DFT results

compound & space group & case & theory & result \\
\hline
Rb$_{12}$IClBr$_{10}$ & No. 12 & - & HSE06@PBE & computed energy gap 4.78 eV \\
Ca$_{2}$P & No. 166 & $\mathrm{O_{P}}$ defect, under -1% of biaxial strain in the (0001) plane, 14.3% O & DFT-PBE & unit-cell parameter a 4.122 angstrom; c 19.91 angstrom; average of the 6 shortest interatomic distances from the doping site 2.561 angstrom; change in average atomic volume -3.231 % \\
CdSb2 & Pna21 & (100) surface, 22.7 Å film & DFT-r2SCAN & average nearest-neighbor distance 2.808 angstrom; height difference between the highest and lowest nuclei in the film 20.46 angstrom; minimum distance between any two atoms 2.797 angstrom \\
antifluorite Li$_{2}$O & - & - & HSE06@PBE & computed lowest direct band-gap energy E$_{dir}$ 7.215 eV \\